{"compound": "trigonal As3 Ga6 N2 P1", "space_group": "P31m", "method": "r²SCAN", "heat of formation [eV atom⁻¹]": -0.3}
{"compound": "GeBiSbTe4", "space_group": "R3m", "method": "r2SCAN+rVV10", "hole eff. mass (directional harmonic avg.) [mₑ]": 0.131}